Simulation summary

Q: What does PBEsol give for antiperovskite MgCo3C (Pm-3m)?
A: The net spin moment is 0.19 μB per atom.

Task: estimate the PBE result for a sheet of In6Se5S (remark: doubtful).
Answer: ionisation energy 6.00 eV

Task: estimate the MACE-MPA-0+D3(BJ) (machine-learned potential) result for indium(II) telluride (P-6m2).
Answer: ΔH_f -0.27 eV atom⁻¹
Experimentally, InTe (I4/mcm) has a formation enthalpy of -17.2 kcal/mol (298 K).

Task: estimate the PW91 result for a sheet of Sn2SeTe3 (remark: doubtful).
Answer: conduction band minimum below the vacuum level 4.58 eV